PET-OMat-S (machine-learned potential) gives monoclinic Na₃Ag₂AuC₆ (space group C2/m) a shear modulus (Hill average) of 19.63 GPa, a Young's modulus (Hill average) of 51.01 GPa, a highest zone-centre vibration of the computed cell of 1983 cm⁻¹, an energy of mixing from NaAgC2 and NaAuC2 in the P4/mmm structure of -1.363 meV/atom, a Poisson's ratio (Hill average) of 0.299 and a longitudinal speed of sound in a polycrystal of 4.124 km/s.

rev-vdW-DF2 gives lithium substituting for molybdenum in tetragonal TaMoN (space group P4/nmm) (doped with 12.5% lithium) a density of states within about 0.4 eV of the Fermi level of 0.364 states/eV per atom.